ordered Hf₀.₅Zr₀.₅O₂ in Pc, Ta_Hf-Y_Zr, polar orthorhombic phase, Hf and Zr in alternate (001) planes, charge -1, spin 1/2, about C1 symmetry, nucleus: Zr with 7 O at 2.05 to 2.25 Å, 3.46 Å from the atom with the most spin | r2SCAN on HSE06 geometries (remark: hardly checked against measurements for such a metal; the isotropic part is numerically unsure by about 3 MHz; the isotropic part lacks core polarization; in a test radical the isotropic part was over 25% off the all-electron value) | isotropic ⁹¹Zr hyperfine coupling a: -8.04 MHz